Simulation summary

Formula & System & Method & Remark & Quadrupole coupling C_Q of ¹¹⁵In [MHz] \\
\hline
amorphous InGaZnO4 (cooled at 270 K/ps) & In atom (bonded to 6 O at 2.06 to 2.56 Å), defect-free, quenched sample 3 & r2SCAN with semicore states & such values missed their lab check, which had only other elements; a learned potential made the glass & 45 \\
In-Ga-Zn oxide (amorphous, 4:2:3 metal atomic ratio) & In atom (bonded to 5 O at 2.09 to 2.24 Å), quenched, defect-free, sample ID 5 & HSE06 on r2SCAN geometries & such values missed their lab check, which had only other elements; a learned potential made the glass & 169 \\
a-InZnO (In:Zn = 1:1) & In atom (bonded to 6 O at 2.14 to 2.28 Å), quenched, defect-free, sample ID 4 & LAK on r2SCAN geometries & such values missed their lab check, which had only other elements; a learned potential made the glass & 126 \\
amorphous In-Ga-Zn oxide (In:Ga:Zn = 5:1:3) & In atom (bonded to 6 O; 3.36 Å from the defect) at an O vacancy (charge +2; the missing O was bonded to 3 In and 1 Ga; nearest metals In at 2.3 Å, In at 2.3 Å, Ga at 2.5 Å, In at 2.6 Å and In at 3.4 Å) & HSE06 on r2SCAN geometries & such values missed their lab check, which had only other elements; a learned potential made the glass & 263 \\